First-principles data

rev-vdW-DF2//r²SCAN+rVV10 gives adsorbed O<sub>3</sub> on a bare monoclinic HfO<sub>2</sub> (001) surface (molecular adsorption, coverage 0.95 nm⁻²) (remark: the surface is metastable, as it has a lower form; at best metastable, as a reacted form is lower in r2SCAN+rVV10; a bond of the surface opens) an adsorption energy (negative if bound) of -1.46 eV.

HSE06-D3//r²SCAN+rVV10 predicts that WOCl4 adsorbed on bare α-Al2O3(0001) (coverage 0.73 per nm², intact) (remark: not checked against measurements; partly dissociated, with a bond stretched by over 18%; at best metastable, as a reacted form is lower in r2SCAN+rVV10; a bond of the surface opens) has an adsorption energy (negative if bound) of -3.00 eV.